Calculated properties

crystal, symmetry, case, theory, remark, result
amorphous In-Ga oxide (In:Ga = 3:1), -, "Ga atom (bonded to 4 O; 3.53 Å from the defect) at interstitial H (charge -1; as H on metal; nearest metals In at 1.8 Å, In at 2.0 Å, Ga at 3.3 Å, Ga at 3.4 Å and Ga at 3.5 Å)", r²SCAN, "not checked against measurements; a learned potential made the glass; usually not the lowest form at this charge; includes a lasting rearrangement of the glass; without the cell's charged background, about 0.2 eV higher per unit of positive charge; with the core hole its sign may differ", initial-state contribution to the Ga 1s binding energy shift from the average over Ga atoms in the defect-free film -0.29 eV; change in the atom's initial-state Ga 1s binding energy on introducing the defect -0.02 eV
AlH₂ adsorbed on the Rh(111) surface, -, -, r2SCAN+rVV10//rev-vdW-DF2, the same calculation in rev-vdW-DF2 missed its lab check; a bond is so stretched that an adsorbate may be little more than its pieces; the slab's lower magnetic state isn't used, formation energy relative to Al(s) and H₂(g) -2.09 eV
Ge-Si bond breaking by HF₂⁻(aq) in SiGe modeled as a Ge(SiH₃)₂(OH)-SiH₃ cluster, -, "adduct-free direct pathway, 1 M etchant, 3 added explicit waters", r2SCAN-D4/SMD//B3LYP-D4, this method missed its lab check; a structure keeps a stray imaginary mode, "G(TS) − G(separated reactants) for Ge–F bond making, Ge–Si bond breaking and 2 H transfers at 25 °C 143.0 kJ/mol"
non-crystalline InGaZnO₄ formed by cooling at 3 kelvin per picosecond, -, "Zn atom (bonded to 4 O; 3.99 Å from the defect) at interstitial H (charge -1; as a hydroxyl; nearest metals Zn at 2.3 Å, Zn at 2.5 Å, In at 2.6 Å, In at 2.6 Å and Ga at 3.0 Å)", r²SCAN, "not checked against measurements; a learned potential made the glass; it may ionize in a larger cell; metals trap two of the electrons, and in HSE06 such forms are almost never as stable as charge +1; without the cell's charged background, about 0.2 eV higher per unit of positive charge; with the core hole its sign may differ", initial-state contribution to the Zn 1s binding energy shift from the average over Zn atoms in the defect-free film 0.18 eV; change in the atom's initial-state Zn 1s binding energy on introducing the defect 0.07 eV
gaseous TaI2⁻, -, "triplet, anion of: tantalum diiodide", ωB97X-D3(BJ), a ground state's spin is unsure, harmonic frequency 1 of 4 (lowest to highest) 34 cm-1; harmonic frequency 2 of 4 (lowest to highest) 37 cm-1; harmonic frequency 3 of 4 (lowest to highest) 149 cm-1; harmonic frequency 4 of 4 (lowest to highest) 212 cm-1
cubic Co, "Fm3̄m, no. 225", "freestanding NW (wire axis ∥ [100], D = 0.59 nm), 9 atoms per period", PBEsol, this method missed its lab check on elements' work functions, electron work function 4.30 eV
gaseous SnF(NH2), -, name: amidofluorotin, ωB97X-D3(BJ), -, zero-point energy correction 0.726 eV; minimum harmonic frequency ω_min 197 cm-1; maximum harmonic wavenumber ν̃_max 3700 cm-1
the gas-phase ion-pair formation e⁻ + SnEt2Cl → SnEtCl⁻ + C2H5⁺ + e⁻, -, -, B2GP-PLYP-D3(BJ)//ωB97X-D3(BJ), not checked against measurements, thermochemical threshold Eth(0 K) 8.07 eV
the bcc W(110) / 7 H atoms per nm² / bcc W(110) junction, -, "listed from the bottom up, close-packed rows parallel", r²SCAN, an idealized interface, net Bader charge of the H normalized to interface area -3.0 e/nm²
VSi2, P6222, V on Si's site, PBEsol + defect scattering theory, "not checked against measurements; only the initial slope, as a whole at.% may add far less", "Δρ0,avg/c in the dilute limit 56.3 μΩ cm per at.%"
NiAl, Pm-3m, "dissolved W, rich limits set by the pure elements or spontaneous vacancies, ignoring other compounds", PBEsol on r2SCAN geometries, the same calculation in r2SCAN missed its lab check; this route is in doubt, "Q (V_Ni mechanism, equilibrium, Ni-rich, from the most stable site) 5.38 eV; equilibrium Ea for Ni-vacancy-assisted diffusion from the ground-state site, Al-rich 2.57 eV"
amorphous In-Ga-Zn oxide (In:Ga:Zn = 1:2:1), -, "O atom (bonded to 2 In, 1 Ga and 1 Zn; 2.99 Å from the defect) at an O vacancy holding two H (charge +2; as one H on metal and a hydroxyl; the missing O was bonded to 2 In, 1 Ga and 1 Zn; nearest metals Zn at 2.0 Å, Ga at 2.1 Å, In at 2.5 Å, In at 2.9 Å and Ga at 3.2 Å)", LAK on r2SCAN geometries, such values missed their lab check; a learned potential made the glass, C_Q(¹⁷O) 2.05 MHz
cleavage of the SiH₂–CO bond in gas-phase SiH₂(CO), -, -, ωB97M-V//ωB97X-D3(BJ), not checked against measurements, bond dissociation energy (BDE) at 0 K 0.95 eV
"substrate-free ZrO₂ film 8 cation layers thick, cut parallel to the (110) plane of the monoclinic P21/c crystal", -, bare surfaces, r2SCAN+rVV10, not checked against measurements, bond length averaged over cation layer 1 as counted from each of the two surfaces 2.079 Å; bond length averaged over cation layer 2 as counted from each of the two surfaces 2.137 Å; bond length averaged over cation layer 3 as counted from each of the two surfaces 2.134 Å; bond length averaged over cation layer 4 as counted from each of the two surfaces 2.139 Å
orthorhombic GeAsSe, "Pnna, no. 52", Se-site Cl, r2SCAN+rVV10 with HSE06 band edges, a charge may not be stable; such peaks were too low in GaN; this method missed its lab check on levels, PL band maximum ħω_max for radiative capture of a VBM hole in charge state 0 0.89 eV
gas-phase reaction TiCp2(OtBu)2 → TiCp2(OH)(OtBu) + Me2C=CH2, -, -, PBE0-D3(BJ), not checked against measurements, "reaction enthalpy ΔHr at T = 298 K 65.8 kJ/mol; entropy of reaction, ΔS_rxn (T = 298 K, P = 1 bar) 188 J/(mol K)"